Simulation summary

formula, system, functional, remark, result
COOH* → CO2* + H* on Mo(110) precovered with 10.7 O/nm², 1.12 nm² of surface per periodic cell, r2SCAN+rVV10//rev-vdW-DF2, "the same calculation in rev-vdW-DF2 missed its lab check on clean surfaces' barriers; the layer rearranges into a lower form than its reference; the layer has a lower arrangement that the search missed; the barrier may be far too high, as the path may not begin at the reactant's lowest pose; the layer rearranges into a higher form than its reference, and a lower one may exist", reverse Ea relative to isolated adsorbed products 1.33 eV
elementary step BH3* + Cl* ⟶ BH2* + HCl* on Cl-precovered Rh(111) at 4.0 Cl per nm², 1.01 nm² of surface per periodic cell, rev-vdW-DF2, "this method missed its lab check on clean surfaces' barriers; an adsorbed state may be short-lived; only an estimate, as no saddle converged", reverse Ea relative to isolated adsorbed products 0.00 eV
SiH4* → SiH3* + H* on Ru(0001) precovered with 7.9 O/nm², 1.02 nm² of surface per periodic cell, r2SCAN+rVV10//rev-vdW-DF2, the same calculation in rev-vdW-DF2 missed its lab check on clean surfaces' barriers; the top lies below the separated reactants or products, reverse Ea relative to isolated adsorbed products -0.01 eV; energy of the activated complex relative to the reactant in the gas phase -2.26 eV
reaction HI* → H* + I* on Al/Ni-terminated NiAl(110) precovered with 4.3 I per nm², 0.94 nm² of surface per periodic cell, RPBE//rev-vdW-DF2, -, reverse Ea relative to isolated adsorbed products 0.90 eV
SiHF* dissociation into SiH* and F* on Si-terminated C54 TiSi2(111) with 17.6 Si adatoms per nm², 1.36 nm² of surface per periodic cell, r2SCAN+rVV10//rev-vdW-DF2, the same calculation in rev-vdW-DF2 missed its lab check on clean surfaces' barriers; the surface itself rearranges; the layer rearranges into a lower form than its reference; an adsorbed state may be short-lived; the layer has a lower arrangement that the search missed; the search may have missed a lower arrangement of the layer, reverse Ea relative to isolated adsorbed products 1.15 eV
the reaction C6H6* → cyclo[CCHCHCHCHCH]* + H* on Si-terminated tetragonal MoSi2(112) precovered with 16.9 Si per nm², 1.24 nm² cell, RPBE//rev-vdW-DF2, "the surface itself rearranges; the layer rearranges into a lower form than its reference; the layer has a lower arrangement that the search missed; counts from the reactant's rearranged layer; the top may be too high, as its layer is in a higher form than the reactant's", reverse Ea relative to isolated adsorbed products 2.77 eV